HfZn4Zr, (100) slab, about 8 Å thick ({11-20} on the underlying hexagonal axes), with Hg for the outermost Zn | GGA-PBEsol | DOS near E_F (about ±0.2 eV): 0.789 states/eV per atom
hexagonal Al3Hf3NiPt2 [P-62m] | optPBE-vdW | DOS near E_F (about ±0.2 eV): 0.295 states/eV per atom
(100) tetragonal Ga5Mn2 surface [P4/mbm], 13.0 Å film | r²SCAN | DOS near E_F (about ±0.2 eV): 0.411 states/eV per atom | DOS spin polarization near E_F: -13.25 % | largest atomic spin magnetic moment: 3.374 Bohr magnetons
(100) tetragonal SbTeU surface [P4/nmm], 10.6 Å film | r²SCAN | DOS near E_F (about ±0.2 eV): 0.918 states/eV per atom | DOS spin polarization near E_F: 97.00 % | largest atomic spin magnetic moment: 2.681 Bohr magnetons
(101) monoclinic Ba5In4Mg4 surface [C2/m], 4.7 Å film | r²SCAN+SOC | DOS near E_F (about ±0.2 eV): 0.880 states/eV per atom
(100) monoclinic Hf2Ni2Zn3 surface [C2/m], 8.2 Å film | TASK | DOS near E_F (about ±0.2 eV): 0.617 states/eV per atom
(001) orthorhombic SbSc2Se surface [Pnma], 20.2 Å film | HSE | DOS near E_F (about ±0.2 eV): 0.597 states/eV per atom
Ag8Cu [P-31m], (0001) surface, 13.9 Å film | HSE | DOS near E_F (about ±0.2 eV): 0.280 states/eV per atom
tetragonal NbSeSi [P4/nmm], nanosheet, 3 layers | r²SCAN+D3(BJ) | DOS near E_F (about ±0.2 eV): 0.384 states/eV per atom
(11-20) trigonal MoTaW4 surface [P-3m1], 11.2 Å film | GGA-PBEsol | DOS near E_F (about ±0.2 eV): 0.609 states/eV per atom
PtSbSe [Pmn21], (100) surface, 10.2 Å film | GGA-PBEsol | DOS near E_F (about ±0.2 eV): 0.431 states/eV per atom
Ti2MoCu [P4/mmm], (110) surface, 6.7 Å film | r²SCAN | DOS near E_F (about ±0.2 eV): 0.897 states/eV per atom
(100) tetragonal FeTa6V surface [I4/mmm], 6.7 Å film | HSE (remark: doubtful) | DOS near E_F (about ±0.2 eV): 0.892 states/eV per atom
(11-20) rhombohedral Co2Ni3Pd2 surface [R3m], 6.4 Å film | r²SCAN | DOS near E_F (about ±0.2 eV): 0.822 states/eV per atom | DOS spin polarization near E_F: -62.92 % | largest atomic spin magnetic moment: 2.192 Bohr magnetons
(11-20) rhombohedral LaSSeY surface [R3m], 12.1 Å film | r²SCAN+SOC | DOS near E_F (about ±0.2 eV): 0.476 states/eV per atom
Co2AlSi [P4/mmm], (110) surface, 3.8 Å film | r²SCAN | DOS near E_F (about ±0.2 eV): 0.355 states/eV per atom | DOS spin polarization near E_F: 0.07 % | largest atomic spin magnetic moment: 1.149 Bohr magnetons
Hf4Ru3Ir, (100) film, about 11 Å thick ({110} on the underlying cubic axes), with Pt for the outermost Ru | r²SCAN | DOS near E_F (about ±0.2 eV): 0.385 states/eV per atom
La3Ir3Ga2 [Cmcm], (010) surface, 11.8 Å film | r²SCAN | DOS near E_F (about ±0.2 eV): 0.522 states/eV per atom
cubic Bi2Mg6N [Fm-3m] | HSE | DOS near E_F (about ±0.2 eV): 0.277 states/eV per atom
(0001) hexagonal NiSn3 surface [P63/m], 7.9 Å film | LDA (remark: doubtful) | DOS near E_F (about ±0.2 eV): 0.554 states/eV per atom
(11-20) rhombohedral CuNiSiSr surface [R3m], 10.1 Å film | LDA | DOS near E_F (about ±0.2 eV): 0.652 states/eV per atom
USi2 [I41/amd], (100) surface, 7.7 Å film | optB86b-vdW | DOS near E_F (about ±0.2 eV): 2.430 states/eV per atom
(110) monoclinic Ag3Ga2Sr surface [C2/m], 8.2 Å film | r²SCAN | DOS near E_F (about ±0.2 eV): 0.516 states/eV per atom
K2PdS2, (100) slab, about 9 Å thick, with Rb for the outermost K | optPBE-vdW | DOS near E_F (about ±0.2 eV): 0.185 states/eV per atom
Al2NbTa2, (100) slab, about 14 Å thick (on the ordered crystal's own axes) | GGA-PBEsol | DOS near E_F (about ±0.2 eV): 0.632 states/eV per atom
(101) tetragonal Ag4RhSc5 surface [P4/mmm], 9.7 Å film | optB88-vdW | DOS near E_F (about ±0.2 eV): 1.027 states/eV per atom
SrCoNi2 [R-3m], (11-20) surface, 4.0 Å film | GGA-PBEsol | DOS near E_F (about ±0.2 eV): 1.658 states/eV per atom | DOS spin polarization near E_F: -74.80 % | largest atomic spin magnetic moment: 1.771 Bohr magnetons
(11-20) hexagonal BiC2Y4Zn surface [P-6m2], 3.6 Å film | HSE | DOS near E_F (about ±0.2 eV): 0.360 states/eV per atom
CaAu2In2, (100) film, about 9 Å thick (on the ordered crystal's own axes), with Sn for the outermost In | HSE | DOS near E_F (about ±0.2 eV): 0.480 states/eV per atom
PdCuGa [I4mm], (100) surface, 4.6 Å film | GGA-PBEsol | DOS near E_F (about ±0.2 eV): 0.437 states/eV per atom
orthorhombic NbNi2 [Cmcm] | WC | DOS near E_F (about ±0.2 eV): 0.699 states/eV per atom
(100) tetragonal BaGe3Rh surface [I4mm], 9.0 Å film | r²SCAN | DOS near E_F (about ±0.2 eV): 0.607 states/eV per atom